{"compound": "LiSr2ScSi2", "space_group": "Pmc21", "method": "DFT-r2SCAN", "atomic volume [Å³/atom]": 25.7}
{"compound": "Sr2MnCrO6", "space_group": "Fm-3m", "method": "r2SCAN+U", "largest atomic magnetic moment [μB]": 2.47, "saturation magnetization [T]": 0.11, "unsigned degree of spin polarisation at EF [%]": 100, "energetic preference for ferromagnetism over the lowest-lying alternative ordering [meV per magnetic atom]": -96}